DFT results

## bare TaN(100) (cubic, distorted), reaction Hf(NMe2)4 → C8H23HfN4* + H* (by C-H scission, on the surface's metal atoms; Hf(NMe2)4 = tetrakis(dimethylamido)hafnium) at a full inhibitor layer of ethanol (bound by EtOH → C2H5O* + ½ H2; 7.8 per nm²), less one molecule per cell,, 1.54 nm² cell, gas at 10 Pa
transition-state theory on optB88-vdW//r2SCAN+rVV10 results
remark: not checked against measurements; its electronic state is in doubt; the ideal slab's distortion is peculiar to this cell; with estimated vibrations
Arrhenius activation energy Ea with the adsorbed state as initial state, T = 250 °C: 2.33 eV
base-10 logarithm of the unimolecular rate constant from the adsorbed state in s⁻¹ at 250 °C: -15.9
log10 γ (γ = reaction probability per collision) at 250 °C: -27.4

## 4H-SiC(0001):H (one Si–H bond per topmost Si), reaction Si-H* + Hf(OtBu)4 → Si-OtBu* + HfH(OtBu)3 (Hf(OtBu)4 = tetrakis(tert-butoxo)hafnium), 1.56 nm² cell, gas at 10 Pa
transition-state theory on HSE06-D3(BJ)//r2SCAN+rVV10 results
remark: r2SCAN+rVV10 missed its lab check on sticking probabilities; a lower path may exist; on the hexagonally stacked one of this polytype's two terraces; with estimated vibrations
lg(r_net / s⁻¹) per site, competing pathways excluded, T = 150 °C: -30.9
lg(r_net / s⁻¹) per site, competing pathways excluded, T = 250 °C: -26.2
lg(r_net / s⁻¹) per site, competing pathways excluded, T = 350 °C: -23.0
lg(r_net / s⁻¹) per site, competing pathways excluded, T = 450 °C: -20.7

## NH2/H-terminated Si(100)-(2×1) (one of each per dimer, all NH2 on the same side of the dimer row), reaction [C4H9S]* + HfCl4 → Cl* + [C4H9S]HfCl3 at a full inhibitor layer of butanethiol (bound by BuSH + NH2* → C4H9S* + NH3; 3.4 per nm²), 1.18 nm² cell
r2SCAN+rVV10 results
remark: not checked against measurements; an unconfirmed saddle
transition-state energy relative to the separated reactants: 0.52 eV
surface reaction barrier starting from the adsorbed state: 1.40 eV

## clean (100) surface of TiN, inhibitor layer of CF3C2H4SH (bound by CF3C2H4SH → C3H4SF3* + ½ H2), 1.78 nm² cell
RPBE//r2SCAN+rVV10 results
remark: r2SCAN+rVV10 missed its lab check on layers' densities and losses; its electronic state is in doubt; the full layer is bonded otherwise than a lone molecule
maximum coverage before sites run out or added molecules gain over 0.7 eV less than the first: 4.5 molecules per nm²